First-principles data

Task: estimate the ωB97M-V/C-PCM//B3LYP-D4 result for the aqueous cleavage of the Si-O bond of Si(CH3)-O at a corner of the cage Si4O6, whose other corners bear H (a cluster model of a low-k organosilicate) by HF with H3O⁺ (explicit solvation by 3 extra waters, 1 molar etchant in preassociated form, associative channel) (remark: this method missed its lab check).
Answer: Gibbs energy barrier at 25 °C (largest rise from the reactants or any minimum reached first) 92.8 kJ/mol and log10 of the Eyring rate per bond in s⁻¹ (25 °C, 1 mol/L of preassociated etchant) -3.5

Q: What does r2SCAN-D4/SMD//B3LYP-D4 give for the aqueous cleavage of the Si-Si bond of SiH2(OH)-SiH2PH2 (a cluster model of phosphorus-doped silicon) by HF (3 further explicit waters, etchant at 1 mol/L, associative path) (remark: this method missed its lab check)?
A: The Gibbs energy barrier at 25 °C (largest rise from the reactants or any minimum reached first) is 83.4 kJ/mol and the log10 of the Eyring rate per bond in s⁻¹ (25 °C, 1 mol/L of etchant) is -1.8.

Q: What does PBE0-D3(BJ)/SMD//B3LYP-D4 give for the aqueous cleavage of the Si-C bond of SiF3-CH2SiH3 (a cluster model of SiC or SiCO) by acid hydrolysis with H3O⁺ (3 further explicit waters, etchant at 1 mol/L, an alternative to the lowest path found, associative path) (remark: this method missed its lab check; probably too high, as the hydronium must stay beside the bond)?
A: The Gibbs energy barrier at 25 °C (largest rise from the reactants or any minimum reached first) is 181.1 kJ/mol.

Task: estimate the ωB97M-V/SMD//B3LYP-D4 result for the Mo–O bond-breaking step in the wet etching of MoO3 (modeled by the MoO2(OH)-OMoO2OH cluster) by CH3COOH(aq) (pathway other than the lowest located, new ligand first coordinates at the metal center, 3 additional waters treated explicitly, 1 molar etchant) (remark: this method missed its lab check; the metal has fewer neighbors than in many solids, so may react far more easily than its film; the metal may hold too few waters; ωB97M-V's barriers on metals are below measured ones; forms with a further bridge, which can be much lower, were left out).
Answer: Gibbs energy barrier at 25 °C (largest rise from the reactants or any minimum reached first) 67.3 kJ/mol

Task: estimate the PBE0-D3(BJ)/SMD//B3LYP-D4 result for the aqueous cleavage of the Ge-Si bond of GeH(SiH3)(OH)-SiH3 (a cluster model of SiGe) by water (3 further explicit waters, in pure water, a second alternative to the lowest path found, direct path with no adduct) (remark: this method missed its lab check; ωB97M-V's barriers for Ge and SiGe are far above those from measured etch rates).
Answer: Gibbs energy barrier at 25 °C (largest rise from the reactants or any minimum reached first) 161.7 kJ/mol

Q: What does ωB97M-V/C-PCM//B3LYP-D4 give for hydrolysis of the Si–N bond in the silicon nitride cluster model Si(OH)3-NHSi(OH)3 by water in aqueous solution (pure water, 3 explicit water molecules added, via the associative pathway) (remark: this method missed its lab check; ωB97M-V's Si-N barriers are far below those from measured etch rates)?
A: The Gibbs energy barrier at 25 °C (largest rise from the reactants or any minimum reached first) is 82.6 kJ/mol and the log10 of the Eyring rate per bond in s⁻¹ (25 °C, in pure water) is -1.7.

Q: What does ωB97M-V/SMD//B3LYP-D4 give for the aqueous cleavage of the Ge-S bond of Ge(OH)3-SGeH3 (a cluster model of sulfur-passivated germanium) by H3PO4 (microsolvated by 3 extra waters, 1 mol/L etchant, associative route, not the most favorable path found) (remark: this method missed its lab check)?
A: The Gibbs energy barrier at 25 °C (largest rise from the reactants or any minimum reached first) is 87.5 kJ/mol.

Task: estimate the PBE0-D3(BJ)/SMD//B3LYP-D4 result for H2PO4⁻-induced splitting of TaO(OH)2-OTaO(OH)2 (Ta2O5 model cluster) at its Ta–O bond under aqueous conditions (pathway other than the lowest located, new ligand first coordinates at the metal center, 3 additional waters treated explicitly, 1 molar etchant) (remark: this method missed its lab check; rough, as a constrained structure stands in for a saddle; the metal has fewer neighbors than in many solids, so may react far more easily than its film; the metal may hold too few waters; ωB97M-V's barriers on metals are below measured ones; forms with a further bridge, which can be much lower, were left out).
Answer: Gibbs energy barrier at 25 °C (largest rise from the reactants or any minimum reached first) 59.7 kJ/mol